Crystal	Case	Theory	Remark	Transition level above valence band of amorphous Si3N4 (0/-1) [eV]
Si dangling bond (backed by three N) near the interface of SiO2 on Si3N4 (model 2)	a-Si3N4 side of interface 1, d = 5.4 Å	DFT (r2SCAN)	one site in one model; a metastable level in HSE06; the defect moves or rebonds away from this site; the same calculation in HSE06 missed its lab check	0.68